Simulation summary

PBEsol ΔSCF on r2SCAN+rVV10 geometries gives a C atom (in C12H34HfN4; bonded to 3 H and N; C-N 1.48 Å; one of 3 alike) of reacted Hf(NEtMe)4 (turned into C12H34HfN4 (with H2 from the slab, on O)) on (101) face of alpha-cristobalite SiO2 carrying 4.9 hydroxyls per square nanometre as single silanols (coverage 0.61 × 10¹⁴ cm⁻²) (remark: not checked against measurements; other products may be lower) a C 1s binding-energy shift relative to gas-phase Hf(NEtMe)4 (C bonded to 3 H and N), averaged over 4 atoms of this kind of 0.58 eV.

HSE06 ΔSCF on r2SCAN+rVV10 geometries predicts that a C atom (in C10H14IrO4; bonded to H and 2 C; one of 2 alike) of the adsorbed product of the step O-H* + Ir(acac)3 → O-Ir(acac)2* + Hacac on hydroxylated monoclinic HfO2(-111), with 2.3 terminal OH and 2.3 bridging OH per nm² (coverage 0.76 per nm²) (remark: not checked against measurements; the product may have lower forms) has a core-level C 1s binding-energy shift (relative to C bonded to H and 2 C in gaseous Ir(acac)3) of 0.17 eV.